DFT results

orthorhombic SnAg3 by r2SCAN -> 4d orbital population per Ag atom (occupied states) 9.8, centroid of the occupied Ag 4d PDOS (EF = 0) -5.07 eV, 5s orbital population per Sn atom (occupied states) 1.7, centroid of the occupied Sn 5s PDOS (EF = 0) -7.46 eV, 5p orbital population per Sn atom (occupied states) 3.2, centroid of the occupied Sn 5p PDOS (EF = 0) -3.29 eV
SnMnGeO5 (C2/c, #15) by r2SCAN+U -> 4s orbital population per Ge atom (occupied states) 0.5, VBM-referenced center of mass of the occupied Ge 4s partial DOS -7.75 eV, 4p orbital population per Ge atom (occupied states) 1.0, VBM-referenced center of mass of the occupied Ge 4p partial DOS -4.73 eV, 2p orbital population per O atom (occupied states) 5.1, VBM-referenced center of mass of the occupied O 2p partial DOS -3.04 eV
MnMg30BaO32 (P4/mmm, #123) by r2SCAN+U -> 5p orbital population per Ba atom (occupied states) 5.6, VBM-referenced center of mass of the occupied Ba 5p partial DOS -10.69 eV, 3d orbital population per Mn atom (occupied states) 5.2, VBM-referenced center of mass of the occupied Mn 3d partial DOS -2.61 eV, 2p orbital population per O atom (occupied states) 5.5, VBM-referenced center of mass of the occupied O 2p partial DOS -3.75 eV
InGa3Al (C2/m) by r2SCAN -> 4p orbital population per Ga atom (occupied states) 1.9, centroid of the occupied Ga 4p PDOS (EF = 0) -3.82 eV, 3p orbital population per Al atom (occupied states) 2.0, centroid of the occupied Al 3p PDOS (EF = 0) -4.33 eV
Co2Fe7Y3 (R-3m, #166) by r2SCAN -> 4d orbital population per Y atom (occupied states) 2.3, centroid of the occupied Y 4d PDOS (EF = 0) -2.04 eV, 3d orbital population per Fe atom (occupied states) 6.7, centroid of the occupied Fe 3d PDOS (EF = 0) -2.44 eV, 3d orbital population per Co atom (occupied states) 7.8, centroid of the occupied Co 3d PDOS (EF = 0) -2.65 eV
Pu2Rh3As (R-3m) by r2SCAN -> 6d orbital population per Pu atom (occupied states) 2.3, centroid of the occupied Pu 6d PDOS (EF = 0) -3.08 eV, 5f orbital population per Pu atom (occupied states) 5.3, centroid of the occupied Pu 5f PDOS (EF = 0) -1.28 eV, 4d orbital population per Rh atom (occupied states) 8.2, centroid of the occupied Rh 4d PDOS (EF = 0) -2.84 eV
RbHoSe2O8 (P-3, #147) by r2SCAN -> 2p orbital population per O atom (occupied states) 4.9, VBM-referenced center of mass of the occupied O 2p partial DOS -1.86 eV
VInF6 (Fm-3m, #225) by r2SCAN+U -> 2p orbital population per F atom (occupied states) 5.6, VBM-referenced center of mass of the occupied F 2p partial DOS -4.59 eV
Rh5NiTi6 (Immm, #71) by r2SCAN -> 3d orbital population per Ti atom (occupied states) 2.8, centroid of the occupied Ti 3d PDOS (EF = 0) -2.54 eV, 3d orbital population per Ni atom (occupied states) 8.8, centroid of the occupied Ni 3d PDOS (EF = 0) -2.46 eV, 4d orbital population per Rh atom (occupied states) 8.3, centroid of the occupied Rh 4d PDOS (EF = 0) -3.55 eV
Ag3NiLa4 (P4/mmm, #123) by r2SCAN -> 4d orbital population per Ag atom (occupied states) 9.7, centroid of the occupied Ag 4d PDOS (EF = 0) -5.10 eV
LaTl3Te2O9 (P63/mmc, #194) by r2SCAN -> 2p orbital population per O atom (occupied states) 4.9, VBM-referenced center of mass of the occupied O 2p partial DOS -2.29 eV
La6CoZn2 (P-62m) by r2SCAN -> 5d orbital population per La atom (occupied states) 2.5, centroid of the occupied La 5d PDOS (EF = 0) -1.17 eV, 4f orbital population per La atom (occupied states) 0.1, centroid of the occupied La 4f PDOS (EF = 0) -0.90 eV, 3d orbital population per Co atom (occupied states) 7.9, centroid of the occupied Co 3d PDOS (EF = 0) -1.51 eV